Computed values

luzonite-type Al0.25Ga0.75As / HSE (remark: doubtful: it includes the strain energy of another functional's geometry) / GaAs–AlAs mixing energy (F-43m endmembers as reference): 2.059 meV/atom